{"formula": "ordered RhAsTe0.75S0.25", "sg": "Cm, no. 8", "xc": "PBEsol", "volume [Å³ per atom]": 19.2}